Li2NbO3 (C2/m, monoclinic), In substitutional on Nb, substituted fraction x = 1/6 by optB88-vdW (remark: doubtful: it includes the strain energy of another functional's geometry) => substitution energy 3.24 eV
ScIBr (P2_1/m, monoclinic), sheet, 4-layer by DFT (LDA) => work function Φ 3.62 eV
Chevrel-phase Mo6SnSe8, Sb substitutional on Sn, substituted fraction x = 1/4 by DFT-PBEsol => substitution energy 0.75 eV
(001)-oriented Au2Ag3 surface (C2/m, monoclinic), 4.5 Å thick film by DFT-HSE06 (remark: doubtful: it includes the strain energy of another functional's geometry) => γ_surf 0.96 J/m2